According to r2SCAN meta-GGA, hcp Ca (remark: not checked against measurements) has a square of the intraband plasma energy along the a axis of 13.1 eV² and a c-axis Drude plasma energy squared of 18.4 eV².
At the r2SCAN on HSE06 geometries level, an oxygen–zinc divacancy (V(O)–V(Zn)) in monoclinic InGaZnO4 (space group P2/m) (Ga and Zn ordered in rows, charge +1, spin 1/2, on the O site with 2 Ga and 2 Zn at a mean 1.99 Å, about C1 symmetry, nucleus: O with 2 Ga at 1.84 Å and 1 Zn at 2.20 Å, 3.01 Å from the atom with the most spin) shows a ¹⁷O NQCC of -3.94 MHz and a N↑ − N↓ in the atom's Voronoi cell of 0.103 electrons.